Simulation summary

Calculations on orthorhombic FeIn$_2$O$_8$Te [Cmmm, orthorhombic] with r2SCAN+U yield a DOS(E$_F$) (with SOC) of 0.11 per eV per atom. Calculations on La8IrPt2 [C2/m] with r2SCAN yield a DOS(E$_F$) (with SOC) of 0.93 per eV per atom and a cohesion energy calculated with SO coupling of 4.97 eV per atom.